When Ag$_{2}$MgBa$_{3}$ in P4/mmm is calculated with r²SCAN, the unscreened plasma energy of free electrons is 3.72 eV, the lowest plasmon is 8.60 eV, the sunlight absorbed by an opaque piece is 46 %, the daylight through a 10 nm film is 38 %, the width of hyperbolic range is 0.00 eV and the mean interband ε2 from 800 to 2500 nm is 12.
We ran r²SCAN on CrV$_{6}$Si in Amm2 and found that its unscreened plasma energy of free electrons is 3.79 eV, its least unscreened plasma energy over polarisations is 2.92 eV, its lowest plasmon is 17.86 eV, its plasmonic quality −ε1/ε2 at 633 nm is 0.03, its sunlight absorbed by an opaque piece is 38 % and its daylight through a 10 nm film is 19 %.
We ran r²SCAN on SnZn$_{2}$Y$_{5}$ in I4/mcm and found that its unscreened plasma energy of free electrons is 1.75 eV, its least unscreened plasma energy over polarisations is 1.40 eV, its lowest plasmon is 13.04 eV, its plasmonic quality −ε1/ε2 at 633 nm is 0.38, its sunlight absorbed by an opaque piece is 45 % and its daylight through a 10 nm film is 44 %.
When ScIr5 in Cmmm is calculated with r²SCAN, the unscreened plasma energy of free electrons is 5.06 eV, the least unscreened plasma energy over polarisations is 3.98 eV, the lowest plasmon is 13.47 eV, the plasmonic quality −ε1/ε2 at 633 nm is 0.10, the sunlight absorbed by an opaque piece is 32 % and the daylight through a 10 nm film is 11 %.
We ran r²SCAN on SnGa$_{3}$Au$_{4}$La$_{2}$ in P$\bar{4}$m2 and found that its unscreened plasma energy of free electrons is 5.09 eV, its least unscreened plasma energy over polarisations is 4.48 eV, its lowest plasmon is 12.67 eV, its plasmonic quality −ε1/ε2 at 633 nm is 0.35, its sunlight absorbed by an opaque piece is 39 % and its daylight through a 10 nm film is 28 %.
We ran r²SCAN on Zn$_{4}$IrNi$_{2}$ in I4/mmm and found that its unscreened plasma energy of free electrons is 4.95 eV, its least unscreened plasma energy over polarisations is 4.04 eV, its lowest plasmon is 13.50 eV, its plasmonic quality −ε1/ε2 at 633 nm is 0.16, its sunlight absorbed by an opaque piece is 41 % and its daylight through a 10 nm film is 27 %.
When La3Ag2In in P4/mmm is calculated with r²SCAN, the unscreened plasma energy of free electrons is 3.58 eV, the least unscreened plasma energy over polarisations is 3.47 eV, the lowest plasmon is 10.78 eV, the plasmonic quality −ε1/ε2 at 633 nm is 0.26, the sunlight absorbed by an opaque piece is 41 % and the daylight through a 10 nm film is 29 %.
We ran r²SCAN on AgPt$_{6}$Ta in P4/mmm and found that its unscreened plasma energy of free electrons is 4.74 eV, its least unscreened plasma energy over polarisations is 4.04 eV, its sunlight absorbed by an opaque piece is 37 %, its daylight through a 10 nm film is 10 %, its width of hyperbolic range is 0.00 eV and its mean interband ε2 from 800 to 2500 nm is 38.
We ran r²SCAN on Ga$_{2}$Rh$_{3}$Sr in P6/mmm and found that its unscreened plasma energy of free electrons is 5.30 eV, its least unscreened plasma energy over polarisations is 3.54 eV, its lowest plasmon is 12.22 eV, its plasmonic quality −ε1/ε2 at 633 nm is 0.41, its sunlight absorbed by an opaque piece is 36 % and its daylight through a 10 nm film is 33 %.
When AlWFe$_{2}$ in Fm$\bar{3}$m is calculated with r²SCAN, the unscreened plasma energy of free electrons is 4.08 eV, the lowest plasmon is 21.58 eV, the sunlight absorbed by an opaque piece is 44 %, the daylight through a 10 nm film is 19 % and the mean interband ε2 from 800 to 2500 nm is 29.
We ran r²SCAN on PdPt7Bi2Sb2 in I4/mmm and found that its unscreened plasma energy of free electrons is 4.44 eV, its least unscreened plasma energy over polarisations is 2.56 eV, its lowest plasmon is 13.61 eV, its plasmonic quality −ε1/ε2 at 633 nm is 0.64, its sunlight absorbed by an opaque piece is 32 % and its daylight through a 10 nm film is 25 %.
We ran r²SCAN on δ-Al$_{3}$Pd$_{2}$ and found that its unscreened plasma energy of free electrons is 5.91 eV, its least unscreened plasma energy over polarisations is 5.05 eV, its lowest plasmon is 16.89 eV, its plasmonic quality −ε1/ε2 at 633 nm is 0.06, its sunlight absorbed by an opaque piece is 43 % and its daylight through a 10 nm film is 32 %.
When NbLaSi$_{3}$ in P6$_{3}$/mmc is calculated with r²SCAN, the unscreened plasma energy of free electrons is 3.12 eV, the least unscreened plasma energy over polarisations is 2.94 eV, the lowest plasmon is 16.12 eV, the sunlight absorbed by an opaque piece is 50 %, the daylight through a 10 nm film is 21 % and the width of hyperbolic range is 0.00 eV.
When CuTi$_{4}$C$_{3}$ in P6$_{3}$/mmc is calculated with r²SCAN, the unscreened plasma energy of free electrons is 3.13 eV, the least unscreened plasma energy over polarisations is 2.52 eV, the lowest plasmon is 12.41 eV, the sunlight absorbed by an opaque piece is 46 %, the daylight through a 10 nm film is 26 % and the width of hyperbolic range is 0.00 eV.
When GaNiMgSr in R3m is calculated with r²SCAN, the unscreened plasma energy of free electrons is 4.43 eV, the least unscreened plasma energy over polarisations is 2.00 eV, the lowest plasmon is 3.07 eV, the width of clear window above plasmon is 0.00 eV, the plasmonic quality −ε1/ε2 at 633 nm is 0.21 and the sunlight absorbed by an opaque piece is 38 %.
We ran r²SCAN on Al$_{2}$Cu$_{5}$Ni in P4/mmm and found that its unscreened plasma energy of free electrons is 7.23 eV, its least unscreened plasma energy over polarisations is 6.82 eV, its lowest plasmon is 17.48 eV, its plasmonic quality −ε1/ε2 at 633 nm is 1.3, its sunlight absorbed by an opaque piece is 27 % and its daylight through a 10 nm film is 41 %.